{"formula": "CoSi2 (cobalt disilicide)", "sg": "Fm-3m, No. 225", "case": "cleavage along a (111) plane doped with Si at Co sites, fluorite-type structure, 2.05 Si per nm² (1 per 4 primitive cells of the plane), neutral cell, cleaved between atomic planes 1.53 Å apart, Si outermost on both faces", "xc": "RPBE on rescaled r2SCAN geometries", "remark": "not checked against measurements", "change in relaxed ideal work of fracture per Si atom (energy at the new surface minus that in the bulk, negative if embrittling) [eV]": -0.76, "relative change in relaxed work of separation with respect to the pure crystal [%]": -9.2, "relaxed cleavage energy (sum over both faces) [J/m2]": 2.38}